According to r²SCAN+rVV10, Cd-doped layered hexagonal ZnO (25% of cation sites, layers held flat) (in-plane cell vectors of the wurtzite phase's (0001) plane scaled by +3% biaxial strain, one special quasi-random Zn36Cd12O48 cell) (remark: not checked against measurements) has an energy relative to the wurtzite film of 97.9 meV per formula unit.